Computed values

[SevenNet-0+D3(BJ) (machine-learned potential)] gallium aluminum nitride GaAlN2 (P3m1), C_N center (site 3 of 6), 1 in 24: substitution energy = 4.08 eV
[DFT-PBEsol] TiSi (titanium monosilicide) (Cmmm), Ti_Si (q = 0) center, 32-atom cell: average outward relaxation of the first-neighbor shell around the defect = 0.003 Å, largest displacement magnitude among host-lattice atoms = 0.080 Å
[DFT-r2SCAN] C14 Mg2Y, (10-10)-oriented surface, 5.2 Å film (remark: doubtful: it includes the strain energy of another functional's geometry): surface energy γ = 0.99 J m-2
[DFT-PBE] magnesium cadmium fluoride Mg3CdF8 (Pmmm): calculated widest band gap in the vicinity of the Fermi level = 4.920 eV, calculated gap between the highest occupied and lowest unoccupied levels = 4.920 eV